Simulation summary

When the gas-phase reaction Ge(SiMe3)4 → Ge(SiMe3)3 + SiMe3 is calculated with a collision-limit estimate on r2SCAN-D4//PBE0-D3(BJ) (remark: not checked against measurements), the log10 of the upper-bound first-order rate constant (s⁻¹) in the high-pressure limit at 200 °C is -10.0, the log10 of the upper-bound first-order rate constant (s⁻¹) in the high-pressure limit at 300 °C is -4.5 and the log10 of the upper-bound first-order rate constant (s⁻¹) in the high-pressure limit at 400 °C is -0.6. We ran a collision-limit estimate on r2SCAN-D4//PBE0-D3(BJ) on the gas-phase reaction [Ti(OiPr)4]2 → 2 Ti(OiPr)4 (remark: not checked against measurements; at the collision or kT/h limit) and found that its log10 of the upper-bound first-order rate constant (s⁻¹) in the high-pressure limit at 200 °C is 13.0. When the gas-phase reaction Cu(hfac)2(PMe3) → Cu(hfac)2 + PMe3 (hfac: hexafluoroacetylacetonato) is calculated with a collision-limit estimate on ωB97M-V//PBE0-D3(BJ) (remark: not checked against measurements), the log10 of the upper-bound first-order rate constant (s⁻¹) in the high-pressure limit at 200 °C is 8.1, the log10 of the upper-bound first-order rate constant (s⁻¹) in the high-pressure limit at 300 °C is 9.8 and the log10 of the upper-bound first-order rate constant (s⁻¹) in the high-pressure limit at 400 °C is 11.0. When the gas-phase reaction TeH(NCO) → TeH + NCO is calculated with a collision-limit estimate on CCSD(T)//PBE0-D3(BJ) (remark: not checked against measurements; spin-orbit coupling is treated only roughly), the log10 of the upper-bound first-order rate constant (s⁻¹) in the high-pressure limit at 200 °C is -9.1, the log10 of the upper-bound first-order rate constant (s⁻¹) in the high-pressure limit at 300 °C is -4.6 and the log10 of the upper-bound first-order rate constant (s⁻¹) in the high-pressure limit at 400 °C is -1.4. When the gas-phase reaction InMe2(NMe2) → InMe(NMe2) + Me is calculated with a collision-limit estimate on ωB97M-V//PBE0-D3(BJ) (remark: not checked against measurements), the log10 of the upper-bound first-order rate constant (s⁻¹) in the high-pressure limit at 200 °C is -11.8, the log10 of the upper-bound first-order rate constant (s⁻¹) in the high-pressure limit at 300 °C is -6.5 and the log10 of the upper-bound first-order rate constant (s⁻¹) in the high-pressure limit at 400 °C is -2.8. We ran a collision-limit estimate on ωB97M(2)//PBE0-D3(BJ) on the gas-phase reaction Zn(OiPr)2 → Zn(OiPr) + OiPr (remark: not checked against measurements) and found that its log10 of the upper-bound first-order rate constant (s⁻¹) in the high-pressure limit at 200 °C is -20.6, its log10 of the upper-bound first-order rate constant (s⁻¹) in the high-pressure limit at 300 °C is -13.5 and its log10 of the upper-bound first-order rate constant (s⁻¹) in the high-pressure limit at 400 °C is -8.5. When the gas-phase reaction AlHBr2 → AlHBr + Br is calculated with a collision-limit estimate on ωB97M-V//PBE0-D3(BJ) (remark: not checked against measurements), the log10 of the upper-bound first-order rate constant (s⁻¹) in the high-pressure limit at 200 °C is -29.4, the log10 of the upper-bound first-order rate constant (s⁻¹) in the high-pressure limit at 300 °C is -21.4 and the log10 of the upper-bound first-order rate constant (s⁻¹) in the high-pressure limit at 400 °C is -15.7. When the gas-phase reaction Se(iPr)Cl → SeCl + iPr is calculated with a collision-limit estimate on r2SCAN-D4//PBE0-D3(BJ) (remark: not checked against measurements), the log10 of the upper-bound first-order rate constant (s⁻¹) in the high-pressure limit at 200 °C is -6.2, the log10 of the upper-bound first-order rate constant (s⁻¹) in the high-pressure limit at 300 °C is -1.8 and the log10 of the upper-bound first-order rate constant (s⁻¹) in the high-pressure limit at 400 °C is 1.3.